Computed values

1. ZrOsSi (space group Pnma), electron carriers: HSE06 + SOC thermopower at 600 K for a doping level of 1e+18 cm⁻³ 24 μV/K, thermopower at 600 K for a doping level of 1e+19 cm⁻³ 8 μV/K, thermopower at 600 K for a doping level of 1e+20 cm⁻³ -137 μV/K, thermopower at 600 K for a doping level of 1e+21 cm⁻³ -150 μV/K
2. CaBiO(PO4) (space group P-1), at 300 K: r2SCAN percentage ratio of third-order to harmonic forces under classical thermal sampling 13, 100 × τ_4ph⁻¹/τ_total⁻¹ for heat-carrying modes 12, percent of lattice heat conduction due to interband phonon tunneling 11
3. Zn3BeO4 (space group Pmn2_1): r2SCAN average total dielectric constant (electronic + ionic) 8.5, average polar optical phonon energy ħω_po 78 meV, average phonon energy ⟨ħω⟩ 48 meV
4. LiNdP4O12 (space group C2/c), calculated at 600 K: r2SCAN percentage ratio of third-order to harmonic forces under classical thermal sampling 18, 100 × τ_4ph⁻¹/τ_total⁻¹ for heat-carrying modes 25, percent of lattice heat conduction due to interband phonon tunneling 29